C8H12CdN6O4S2 [P21/c] by r2SCAN+rVV10 -> V/N 11.6 Å^3/atom